Q: What does PBE0-D3(BJ)/SMD//B3LYP-D4 give for Al–P bond cleavage in AlCl2(H2O)-PH2 (a cluster model of AlP) by HF in aqueous solution (3 further explicit waters, etchant at 1 mol/L, a path on which the metal first binds the new group) (remark: this method missed its lab check; the change with temperature is unreliable; the metal has fewer neighbors than in many solids, so may react far more easily than its film; the metal may hold too few waters; ωB97M-V's barriers on metals are below measured ones)?
A: The log10 of the Eyring rate per bond in s⁻¹ (80 °C, 1 mol/L of etchant) is 4.6.

Task: estimate the r2SCAN-D4/SMD//B3LYP-D4 result for the aqueous GeH2(SiH3)-SiH3 + OH⁻ reaction (Ge–Si cleavage, SiGe cluster model) (6 further explicit waters, etchant at 1 mol/L, direct path with no adduct) (remark: this method missed its lab check; the change with temperature is unreliable; ωB97M-V's barriers for Ge and SiGe are far above those from measured etch rates).
Answer: log10 of the Eyring rate per bond in s⁻¹ (80 °C, 1 mol/L of etchant) -7.2

Task: estimate the LC-ωPBE-D3(BJ)/SMD//B3LYP-D4 result for the aqueous cleavage of the Sn-O bond of Sn(OH)3-OZn(OH)(H2O)2 (a cluster model of an oxide of In, Ga, Zn or Sn, such as IGZO or ITO) by HF with H3O⁺ (3 further explicit waters, etchant at 1 mol/L, its parts already together, a path on which the metal first binds the new group) (remark: this method missed its lab check; the metal has fewer neighbors than in many solids, so may react far more easily than its film; the metal may hold too few waters; ωB97M-V's barriers on metals are below measured ones; forms with a further bridge, which can be much lower, were left out).
Answer: log10 of the Eyring rate per bond in s⁻¹ (25 °C, 1 mol/L of preassociated etchant) 6.8

Q: What does PBE0-D3(BJ)/SMD//B3LYP-D4 give for the aqueous cleavage of the Si-O bond of Si(OH)F2-OH by HO2⁻ (keeping its O-O bond) (3 further explicit waters, etchant at 1 mol/L, associative path) (remark: this method missed its lab check; the change with temperature is unreliable)?
A: The log10 of the Eyring rate per bond in s⁻¹ (80 °C, 1 mol/L of etchant) is -0.1.

Q: What does r2SCAN-D4/SMD//B3LYP-D4 give for Si–Ge bond cleavage in SiH(OH)2-GeH3 (a cluster model of SiGe) by aqueous F⁻ in the presence of NH4⁺ (3 further explicit waters, etchant at 1 mol/L, its parts already together, associative path) (remark: this method missed its lab check; the change with temperature is unreliable; ωB97M-V's barriers for Ge and SiGe are far above those from measured etch rates)?
A: The log10 of the Eyring rate per bond in s⁻¹ (80 °C, 1 mol/L of preassociated etchant) is 6.6.

Q: What does PBE0-D3(BJ)/SMD//B3LYP-D4 give for the rupture of the Hf–O linkage of Hf(OSiH3)2(OH)–OSiH3 (a molecular model of hafnium silicate) on reaction with HF in water (3 further explicit waters, etchant at 1 mol/L, a path on which the metal first binds the new group) (remark: this method missed its lab check; the change with temperature is unreliable; the metal has fewer neighbors than in many solids, so may react far more easily than its film; the metal may hold too few waters; ωB97M-V's barriers on metals are below measured ones; forms with a further bridge, which can be much lower, were left out)?
A: The log10 of the Eyring rate per bond in s⁻¹ (80 °C, 1 mol/L of etchant) is 3.1.

Task: estimate the PBE0-D3(BJ)/SMD//B3LYP-D4 result for the aqueous Ge(SiH3)(OH)F-SiH3 + HF2⁻ reaction (Ge–Si cleavage, SiGe cluster model) (3 further explicit waters, etchant at 1 mol/L, associative path) (remark: this method missed its lab check; the change with temperature is unreliable; ωB97M-V's barriers for Ge and SiGe are far above those from measured etch rates).
Answer: log10 of the Eyring rate per bond in s⁻¹ (80 °C, 1 mol/L of etchant) -9.7

Q: What does LC-ωPBE-D3(BJ)/SMD//B3LYP-D4 give for the aqueous cleavage of the Ga-As bond of Ga(OH)2(H2O)-AsH2 (a cluster model of GaAs) by water (3 further explicit waters, in pure water, hydrolysis) (remark: this method missed its lab check; the change with temperature is unreliable; the metal has fewer neighbors than in many solids, so may react far more easily than its film; the metal may hold too few waters; ωB97M-V's barriers on metals are below measured ones)?
A: The log10 of the Eyring rate per bond in s⁻¹ (80 °C, in pure water) is 2.3 and the log10 of the Eyring rate per bond in s⁻¹ (160 °C, in pure water) is 2.5.